Al(CH3CH(CH2)CH3)3 adsorbed on Al-terminated θ-CuAl2(001) precovered with 1.1 acac per nm² (1.83 nm² cell, acac: acetylacetonate) was studied in rev-vdW-DF2 (remark: the surface itself rearranges), where its minimum Al(ads)-Al(surf) bond distance equals 2.67 Å, its minimum adsorbate–surface C–Al distance equals 2.16 Å, its longest intra-adsorbate Al-C bond length equals 2.38 Å, its d_max(C-C) within the adsorbate equals 1.55 Å and its intramolecular Al–H bond length of the adsorbed species equals 2.01 Å. Within rev-vdW-DF2, Al3Sc(111) slab with Al/Sc termination carrying adsorbed Al(N(CH3)2)(CH3) is found to have a minimum Al(ads)-Al(surf) bond distance of 2.66 Å, a minimum adsorbate–surface Al–Sc distance of 2.87 Å, a minimum adsorbate–surface N–Sc distance of 2.32 Å, an intramolecular Al–C bond length of the adsorbed species of 1.97 Å, an intramolecular Al–N bond length of the adsorbed species of 1.92 Å and an intramolecular C–N bond length of the adsorbed species of 1.48 Å. AlH(N(CH3)3) surface species on Al-terminated RuAl(100) was studied in rev-vdW-DF2, where its minimum Al(ads)-Al(surf) bond distance equals 2.52 Å, its minimum adsorbate–surface Al–Ru distance equals 2.93 Å, its minimum adsorbate–surface H–Al distance equals 1.79 Å, its intramolecular Al–N bond length of the adsorbed species equals 2.17 Å, its intramolecular C–N bond length of the adsorbed species equals 1.48 Å and its intramolecular Al–H bond length of the adsorbed species equals 1.75 Å. AlH2I on Al-terminated Al3Ti(110) was studied in rev-vdW-DF2, where its minimum Al(ads)-Al(surf) bond distance equals 2.61 Å, its minimum adsorbate–surface Al–Ti distance equals 2.66 Å, its minimum adsorbate–surface H–Al distance equals 1.75 Å, its longest intra-adsorbate Al-H bond length equals 1.79 Å and its intramolecular Al–I bond length of the adsorbed species equals 2.60 Å. AlH(CH3)2I adsorbed on Al-terminated γ-TiAl(110) was studied in rev-vdW-DF2 (remark: an adsorbate has partly split; some starts fell apart, so it may be short-lived), where its minimum Al(ads)-Al(surf) bond distance equals 2.58 Å, its minimum adsorbate–surface Al–Ti distance equals 2.70 Å, its minimum adsorbate–surface C–Al distance equals 2.16 Å, its minimum adsorbate–surface H–Ti distance equals 1.89 Å, its minimum adsorbate–surface H–Al distance equals 1.95 Å and its minimum adsorbate–surface I–Al distance equals 2.82 Å. Al(C2H5)2I adsorbed on Al-terminated Al3Ta(110) was studied in rev-vdW-DF2 (remark: some starts fell apart, so it may be short-lived), where its minimum Al(ads)-Al(surf) bond distance equals 2.70 Å, its minimum adsorbate–surface Al–Ta distance equals 2.77 Å, its minimum adsorbate–surface C–Al distance equals 2.13 Å, its minimum adsorbate–surface I–Al distance equals 2.79 Å, its longest intra-adsorbate Al-C bond length equals 2.39 Å and its d_max(C-C) within the adsorbate equals 1.54 Å.